{"compound": "PaNI", "space_group": "R-3m, no. 166", "method": "HSE06", "calculated least direct gap [eV]": 0.75}
{"compound": "C9H14O6", "space_group": "P21", "method": "HSE06", "calculated least direct gap [eV]": 5.99, "calculated band gap with spin-orbit coupling [eV]": 5.98}